## BaSc2HfO6 in R32, rhombohedral
PBE results
remark: doubtful
⟨d⟩ from the Hf site to its 3 NNs: 2.001 Å

## Hf4Sn2CN in P-3m1
PBEsol results
calculated band gap Eg: 0.00 eV